Computed values

Calculations on AlSe (P63mc) with r2SCAN+rVV10 yield an energy separation ΔE to the next valence band of 0.22 eV.
With r2SCAN+rVV10, we obtain for lanthanum(III) telluride (Pnma) an energy separation ΔE to the next valence band of 0.20 eV.